With r2SCAN, we obtain for sulfur substituting for silicon at the coincidence interface of B20-structure CoSi(001) with body-centered cubic tantalum (110) (on the Si site 1.3 Å from the interface, 1 solute atom per 1.15 nm², 6:15 surface cell match, 1° rotation, Ta strained by 2.7% and -3.2%) (remark: not checked against measurements; an idealized interface, with no sites tried inside the Ta; r2SCAN probably overstates its magnetism; the host has moments that may be an artifact; the interface was relaxed in a higher electronic state) a solute binding energy relative to a substitutional site in bulk CoSi, negative if bound of -1.69 eV.